DFT results

[HSE06] Mg2ZnCdSSe3 (Cm), superlattice, 2/2 stacking: mean distance from Cd to its 4 nearest neighbours = 2.624 Å, mean distance from Zn to its 4 nearest neighbours = 2.471 Å
[HSE06] BeMgCdSSe2 (Pmm2), superlattice, 1/1 stacking: mean distance from Cd to its 4 nearest neighbours = 2.599 Å
[HSE06] MgCdAt4 (P2221), superlattice, 4/4 stacking: mean distance from Cd to its 4 nearest neighbours = 2.905 Å